cotunnite (plumbous chloride) (space group Pnma), +1.2% (010) biaxial strain | PBEsol | strain-induced change in total energy 0.645 meV/atom | average in-plane stress (tensile positive) 0.407 GPa
perovskite rubidium trifluoromanganate, +0.8% (001) biaxial strain | PBE | maximum site-projected spin moment 4.411 μB | strain-induced change in total energy 0.287 meV/atom | average in-plane stress (tensile positive) 0.842 GPa
GeSiC2 (space group P-6m2) | LDA | lowest zone-centre optic mode frequency (negative when imaginary) 48.10 cm⁻¹
Zn5Se3Te2 (space group Imm2), ε_[001] = +1%, uniaxial | r2SCAN | CBM effective mass 0.12 m_0
wurtzite gallium(III) antimonide (space group P6_3mc) | r2SCAN (remark: doubtful: it includes the strain energy of another functional's geometry) | heat of formation -0.23 eV/atom [expt.: GaSb (F-43m): formation enthalpy = -41.8 kJ/mol (298 K)]
TaNbN2 (space group Imm2) | LAK | DOS within ~0.2 eV of EF 0.030 states/eV per atom
MoW3Se6Te2 (space group Pmm2), ε_[001] = +2%, uniaxial | PBE+D3(BJ) | longest W bond length in the first coordination shell 2.727 Å | mean ε_trans -0.354 %
AlInN2 (space group P3m1), lattice fixed to that of GaAlN2 | optB86b-vdW | CBM effective mass 0.22 m_0
anatase-type tin(IV) oxide | HSEsol | calculated minimum direct band gap 3.574 eV [expt.: SnO2 (tetragonal, P42/mnm): band gap = 3.6 eV]
RuWTa2 (space group P4/mmm), ε_[110] = -3%, uniaxial | PET-OMat-S (machine-learned potential) | average volume per atom 16.4 A^3/atom
CsCl-type RhMn | PBEsol | unit-cell parameter a 2.988 Å | density 9.829 g cm⁻³ | average nearest-neighbor distance ⟨dNN⟩ 2.587 Å | minimum first-shell distance around Rh 2.587 Å | longest Rh bond length in the first coordination shell 2.587 Å [expt.: a = 3.051 Å (CsCl type (B2), X-ray diffraction)]
In2CaSi2 (space group P4mm), +1% (001) biaxial strain | PBE (remark: doubtful) | DOS within ~0.2 eV of EF 0.158 states/eV per atom
Fe3Co2Ni7 (space group P-4m2), -2.4% biaxial strain in the (001) plane | SevenNet-0 (machine-learned potential) | average volume per atom 10.9 A^3/atom
HgCd4Te5 (space group R3m), -0.8% (0001) biaxial strain | PBEsol | unit-cell parameter a 4.561 Å | c-axis length 56.58 Å | density 6.295 g cm⁻³ | average nearest-neighbor distance ⟨dNN⟩ 2.804 Å | minimum first-shell distance around Cd 2.802 Å | longest Cd bond length in the first coordination shell 2.812 Å
Zn2MgO3 (space group P3m1) | rigid-ion Morse (force field) | average volume per atom 11.8 A^3/atom
Al4NiCoRu2 (space group R-3m) | PBEsol | average volume per atom 12.3 A^3/atom